First-principles data

Compound & Case & Theory & Remark & a lattice parameter [Å] & c-axis lattice parameter [Å] \\
\hline
wurtzite GaN co-doped with Ca (25% of cation sites) and Ti (25% of cation sites) & zero external stress, random alloy modelled by one Ga24Ca12Ti12N48 SQS & HSE & not checked against measurements & 3.373 & 5.255 \\